DFT results

Compound & Space group & Case & measured & Functional & Result \\
\hline
BiNi2O4 & Fd-3m, No. 227 & - & - & r²SCAN & calculated density 7.76 g/cm^3; energy above the convex hull of competing phases 87 meV atom⁻¹; energy of cohesion 4.38 eV/atom; Fermi-level density of states 0.31 per eV per atom \\
NaZn2InTe4 & Pmn21, No. 31 & - & - & r²SCAN & calculated density 4.88 g/cm^3; energy above the convex hull of competing phases 35 meV atom⁻¹; energy of cohesion 2.56 eV/atom \\
RaAu & Pnma & - & - & r²SCAN & calculated density 9.71 g/cm^3; energy above the convex hull of competing phases -27 meV atom⁻¹; energy of cohesion 3.15 eV/atom; Fermi-level density of states 0.51 per eV per atom \\
NiCu3Zn2 & Pmmm, No. 47 & - & - & r²SCAN & calculated density 8.91 g/cm^3; energy above the convex hull of competing phases 18 meV atom⁻¹; energy of cohesion 3.33 eV/atom; Fermi-level density of states 0.32 per eV per atom \\
WC-type MoN & P-6m2 & - & MoN (hexagonal): density = 9.18 g/cm³ (theoretical density) & r²SCAN & calculated density 9.02 g/cm^3; energy above the convex hull of competing phases 137 meV atom⁻¹; Fermi-level density of states 0.53 per eV per atom \\
BiCu2O4 & C2/c, No. 15 & - & - & r2SCAN+U & calculated density 8.19 g/cm^3 \\
MgTi2TaN4 & P4/mmm & - & - & r²SCAN & calculated density 7.55 g/cm^3; energy above the convex hull of competing phases 64 meV atom⁻¹; energy of cohesion 6.37 eV/atom; Fermi-level density of states 0.31 per eV per atom \\
NbIr2B2 & Imm2, No. 44 & - & - & r²SCAN & calculated density 14.31 g/cm^3; energy above the convex hull of competing phases 81 meV atom⁻¹; energy of cohesion 7.12 eV/atom; Fermi-level density of states 0.29 per eV per atom \\
Mg4Ti3O10 & P-1 & - & - & r²SCAN & calculated density 3.84 g/cm^3; energy above the convex hull of competing phases 22 meV atom⁻¹; energy of cohesion 6.09 eV/atom \\
Cu2PdTe3 & P63/mmc, No. 194 & - & - & r²SCAN & calculated density 8.14 g/cm^3; energy above the convex hull of competing phases 78 meV atom⁻¹; energy of cohesion 3.24 eV/atom; Fermi-level density of states 0.41 per eV per atom \\
KNa4Ca4V4O16F & I-4, No. 82 & - & - & r²SCAN & calculated density 3.15 g/cm^3; energy above the convex hull of competing phases 5 meV atom⁻¹; energy of cohesion 5.47 eV/atom \\
Li2O & P42/mnm & - & Li2O (antifluorite, Fm-3m): cohesive energy = 279.5 kcal/mol; Li2O (fluorite, Fm-3m): density = 2.01 g/cm³ (X-ray) & r²SCAN & calculated density 1.77 g/cm^3; energy above the convex hull of competing phases 73 meV atom⁻¹; energy of cohesion 3.91 eV/atom \\
WSeS & P-3m1 & - & - & r2SCAN+D4 & calculated density 8.38 g/cm^3; energy above the convex hull of competing phases 13 meV atom⁻¹ \\
Cu2AuTaTe4 & P-42m, No. 111 & - & - & r²SCAN & calculated density 7.56 g/cm^3; energy above the convex hull of competing phases -7 meV atom⁻¹; energy of cohesion 3.84 eV/atom \\
LaBi2 & Pnnm & - & - & r2SCAN+rVV10 & calculated density 9.64 g/cm^3; energy above the convex hull of competing phases -16 meV atom⁻¹; energy of cohesion 3.99 eV/atom; Fermi-level density of states 0.42 per eV per atom \\
ordered MgTe0.25Se0.75 & R3m, No. 160 & - & - & r2SCAN+rVV10 & calculated density 3.45 g/cm^3; energy above the convex hull of competing phases 37 meV atom⁻¹; energy of cohesion 3.56 eV/atom \\
FeTi6SbO16 & C2/m, No. 12 & - & - & r²SCAN & calculated density 4.72 g/cm^3; energy above the convex hull of competing phases 12 meV atom⁻¹; energy of cohesion 6.25 eV/atom \\
Si3P4 & P21/m, No. 11 & - & - & r²SCAN & calculated density 2.21 g/cm^3; energy of cohesion 4.06 eV/atom; Fermi-level density of states 0.003 per eV per atom \\
LiIn2GeAs & R3m, No. 160 & - & - & r2SCAN+rVV10 & calculated density 5.36 g/cm^3; energy above the convex hull of competing phases 17 meV atom⁻¹; energy of cohesion 3.13 eV/atom; Fermi-level density of states 0.01 per eV per atom \\
AlMoO4 & C2/m, No. 12 & - & - & r²SCAN & calculated density 5.26 g/cm^3; energy above the convex hull of competing phases 1 meV atom⁻¹; energy of cohesion 6.04 eV/atom \\
BaSnGe & Pnma, No. 62 & spin-paired calculation & - & r²SCAN & calculated density 5.24 g/cm^3; energy of cohesion 3.63 eV/atom \\
Cs2NaP3O9 & R3, No. 146 & - & - & r²SCAN & calculated density 3.34 g/cm^3; energy above the convex hull of competing phases 25 meV atom⁻¹; energy of cohesion 4.96 eV/atom \\
BaSr2GaO4F & I4/mcm, No. 140 & - & - & r²SCAN & calculated density 5.67 g/cm^3; energy above the convex hull of competing phases -45 meV atom⁻¹; energy of cohesion 5.35 eV/atom \\
BC2N & R3m, No. 160 & - & - & r²SCAN & calculated density 3.48 g/cm^3; energy above the convex hull of competing phases 281 meV atom⁻¹; energy of cohesion 6.96 eV/atom \\
TmYO2BrCl & P3m1 & - & - & r2SCAN+D4 & calculated density 5.68 g/cm^3; energy above the convex hull of competing phases 14 meV atom⁻¹ \\
Li2MgB2 & R-3m, No. 166 & - & - & r2SCAN+rVV10 & calculated density 1.47 g/cm^3; energy above the convex hull of competing phases 50 meV atom⁻¹; energy of cohesion 3.67 eV/atom; Fermi-level density of states 0.21 per eV per atom \\
double perovskite Sr2AlTaO6 & Fm-3m & - & - & r²SCAN & calculated density 6.74 g/cm^3; energy above the convex hull of competing phases -55 meV atom⁻¹; energy of cohesion 6.59 eV/atom \\
FeIn2SnO6 & R3, No. 146 & - & - & r²SCAN & calculated density 6.82 g/cm^3; energy of cohesion 4.67 eV/atom; Fermi-level density of states 0.235 per eV per atom \\
CsIn2SbAs & I4mm, No. 107 & - & - & r²SCAN & calculated density 5.23 g/cm^3; energy above the convex hull of competing phases 54 meV atom⁻¹; energy of cohesion 2.61 eV/atom; Fermi-level density of states 0.13 per eV per atom \\
AgGa5S8 & P-42m, No. 111 & - & - & r²SCAN & calculated density 3.88 g/cm^3; energy above the convex hull of competing phases 6 meV atom⁻¹; energy of cohesion 3.66 eV/atom \\
TiO2 & Pmmn, No. 59 & - & TiO2 (rutile, P42/mnm): density = 4.24 g/cm³ (specific gravity), cohesive energy = 6.63 eV per atom & r²SCAN & calculated density 3.86 g/cm^3; energy above the convex hull of competing phases 65 meV atom⁻¹; energy of cohesion 6.72 eV/atom \\
BN & P63/mmc, No. 194 & - & density = 2.28 g/cm³ (hexagonal), cohesive energy = 6.6 eV per atom (hexagonal) & r²SCAN & calculated density 2.19 g/cm^3; energy above the convex hull of competing phases -1219 meV atom⁻¹; energy of cohesion 6.87 eV/atom \\